First-principles data

According to HSE06 hybrid DFT, an O vacancy neighboring an Al-on-Zr substitution in ordered Hf₀.₅Zr₀.₅O₂ [Pc] (polar orthorhombic phase, Hf and Zr in alternate (001) planes, charge +2, spin 1/2, on the O site with 2 Hf and 2 Zr at a mean 2.19 Å, about C1 symmetry, nucleus: Zr with 7 O at 2.04 to 2.51 Å, 2.51 Å from the atom with the most spin) (remark: the isotropic part is numerically unsure by about 3 MHz; the isotropic part lacks core polarization) has an A(⁹¹Zr) principal value (smallest in magnitude) of 4.10 MHz, a ⁹¹Zr principal hyperfine coupling constant of intermediate magnitude of 4.92 MHz and an A(⁹¹Zr) principal value (largest in magnitude) of 5.13 MHz.
According to HSE06 hybrid DFT, an O vacancy neighboring a N-on-O substitution in m-ZrO₂ (charge 0, spin 1/2, on the O site with 4 Zr at a mean 2.21 Å and the O site with 3 Zr at a mean 2.09 Å, about C1 symmetry, nucleus: Zr with 5 O at 2.06 to 2.29 Å and 1 N at 2.09 Å, 3.48 Å from the atom with the most spin) (remark: hardly checked against measurements for such a metal; much of the isotropic part may be the PAW potential's error; the isotropic part is numerically unsure by about 3 MHz; the orbital term is left out, and may be large; the isotropic part lacks core polarization) has an A(⁹¹Zr) principal value (smallest in magnitude) of -0.51 MHz, a ⁹¹Zr principal hyperfine coupling constant of intermediate magnitude of -7.22 MHz and an A(⁹¹Zr) principal value (largest in magnitude) of -30.5 MHz.